Simulation summary

Q: What does TPSS give for Al3PAs2 (space group Cmc21) (remark: doubtful: it includes the strain energy of another functional's geometry)?
A: The formation energy from the elements is -0.5 eV per atom.